[r2SCAN+rVV10] a-SiO2 surface, OH coverage 4.1 nm⁻², reaction O-H* + O-SiH2Me* → (O)2SiHMe* + H2 (later ligand exchange; following O-H* + SiH3Me → O-SiH2Me* + H2; the grafted Si is bonded to one O of the surface), 1.45 nm² surface cell (remark: one patch of a glass that a learned potential made): ZPE correction to the barrier = -0.15 eV, zero-point correction to ΔE_rxn, to the separated products = -0.21 eV
[r2SCAN+rVV10] otherwise bare Si(111) (2×2) adatom surface, reaction F* + H* → HF(g) (recombinative desorption) at an adatom and the nearest rest atom (Si-F and Si-H), 1.54 nm² surface cell: ZPE correction to the barrier = -0.12 eV, zero-point correction to ΔE_rxn, to the separated products = -0.05 eV
[r2SCAN+rVV10] Si0.5Ge0.5(100)(2×1) with one H per dimer atom, etch step (*Ge)2(*SiH)GeH + HF(g) + HF(g) → (*Ge)2(*SiH)GeF + HF(g) + H2(g) (HF replacing H, with a second HF as the proton's relay), 1.22 nm² surface cell (remark: one random arrangement of the alloy; the relay never takes the proton): zero-point energy contribution to the activation energy from the adsorbed state = -0.11 eV, zero-point contribution to the energy of the transition state above the separated reactants = 0.02 eV
[r2SCAN+rVV10] OH/NH-terminated β-Si3N4(0001) (6.0 OH/nm², 6.0 NH/nm²), etch step (*N)SiF3 + HF(g) + NH3(g) → *NH + NH3(g) + SiF4(g) (HF breaking the last Si-N back bond, with NH3 as the proton's relay; once the site has reacted with 2 HF), 1.50 nm² surface cell (remark: a proton is already shared or passed in the adsorbed state; the adsorbed state has already changed a bond; the surface is metastable, as it has a lower form): zero-point contribution to the activation barrier measured from the adsorbed reactant = -0.10 eV, ZPE correction to the coadsorption energy of both molecules before reaction = 0.22 eV
[r2SCAN+rVV10] Ge(111) with a monolayer of H (one on each outermost Ge atom), etch step (*Ge)GeH2Cl + HF(g) → *GeH + GeH2ClF(g) (HF breaking the last Ge-Ge back bond), 1.25 nm² surface cell: zero-point contribution to the activation barrier measured from the adsorbed reactant = -0.10 eV, zero-point energy difference, transition state minus isolated reactants = -0.04 eV, change in zero-point energy upon adsorption, before reaction = 0.05 eV, ZPVE term in ΔEr (sep. reactants → sep. products) = 0.00 eV